DFT results

When a (110)-oriented AuGaZn₄ surface (space group P4/mmm) (thickness t = 4.8 Å) is calculated with PBEsol, the surface energy is 0.6 J m⁻².
When the (100) surface of WPd3 (space group I4/mmm) (5.8 Å film) is calculated with TM (remark: doubtful: it includes the strain energy of another functional's geometry), the surface energy is 2.8 J m⁻².
When a (112̄0)-oriented B₄TaV surface (space group P6/mmm) (thickness t = 7.6 Å) is calculated with r2SCAN+D3(BJ)-ATM+SOC, the surface energy is 3.1 J m⁻².
We ran r2SCAN+SOC on a (101̄0)-oriented InPt₄Sc₃ surface (space group R3̄m) (thickness t = 4.0 Å) (remark: doubtful: it includes the strain energy of another functional's geometry) and found that its surface energy is 1.5 J m⁻².